{"formula": "(111)-oriented Ba2 Ni1 O6 Te1 surface", "sg": "#225", "xc": "r²SCAN+U", "remark": "may be polar", "γ_surf [J/m^2]": 1.58}
{"formula": "Mg2ZnN2", "sg": "I4/mmm", "case": "temperature: 300, grain: 20", "xc": "Boltzmann equation in PET-MAD, on a structure that the potential relaxed and DFT didn't", "orientationally averaged κph at T = 300 K from the BTE with MLIP force constants [W/m-K]": 40.60, "maximum directional lattice thermal conductivity κ_lat at T = 300 K (BTE with MLIP force constants) [W/m-K]": 46.32, "lowest principal lattice thermal conductivity (LTC) at 300 K from a phonon BTE calculation with a machine learning potential (MLP) [W/m-K]": 37.74, "ratio of maximum to minimum directional lattice thermal conductivity at 300 K from the Boltzmann transport equation with a machine learning interatomic potential": 1.23, "isotopically pure mean κL at 300 K (MLIP, BTE) [W/m-K]": 46.83, "MLIP-predicted mean relative line width of the phonon modes at 300 K from the Peierls-Boltzmann equation [%]": 0.78}
{"formula": "TlCuSe4", "sg": "P212121", "xc": "r²SCAN+rVV10", "bulk modulus B0 [GPa]": 27}
{"formula": "O4 Ti3", "sg": "#36", "xc": "r²SCAN+U", "bulk modulus B0 [GPa]": 185}
{"formula": "Li1 N4 Ti4", "sg": "#87", "case": "spin-orbit: if heavy", "xc": "r2SCAN meta-GGA", "ρph(300 K) along the best-conducting direction (r2SCAN, SOC-corrected where applicable) [μΩ·cm]": 13.22, "resistivity along the most resistive direction divided by that along the least resistive (r²SCAN, any spin-orbit correction included)": 2.31, "resistivity due to phonon scattering at 77 K, calculated with Ziman's formula [μΩ·cm]": 0.86, "r2SCAN phonon-limited temperature coefficient of resistivity α at 300 K with any correction for spin-orbit coupling [% per K]": 0.498, "electron transport relaxation time τtr at 300 K (Drude model, r2SCAN, incl. any SOC correction) [fs]": 11.5, "bare plasma frequency from the r2SCAN functional, after any correction for spin-orbit effects [eV]": 4.48}
{"formula": "(120)-oriented Al1 Bi4 Cs4 Ga1 surface", "sg": "#11", "xc": "r2SCAN meta-GGA", "remark": "perhaps lowered by a distortion", "γ_surf [J/m^2]": 0.22}
{"formula": "Ca3WO6", "sg": "R-3", "xc": "r²SCAN+U", "magnetization M [μB per atom]": 0.00}
{"formula": "rutile-type magnesium dihydride", "xc": "GW (G0W0 from r²SCAN)", "calculated VBM–CBM gap [eV]": 6.36}